Calculated properties

formula	symmetry	case	method	electronic DOS in a window of about ±0.4 eV centered on the Fermi energy [states/eV per atom]
Zn5AgSc4	P4/mmm, #123	-	DFT (r2SCAN)	0.602
PdF2	Pa-3, #205	Sb_Pd, 1 out of 8	optB88-vdW	0.544
Ga2Rh2Sr	Cmme, #67	Al_Ga (4-fold site), 1 out of 12	v2-sregTM	0.410
NbW3S3Se5	Pm	-	r2SCAN+SOC	0.240